Calculated properties

Formula; Symmetry; Functional; Total magnetic moment per atom [μB per atom]
Hf₂BeSi; P2₁/m; DFT-r2SCAN; 0.00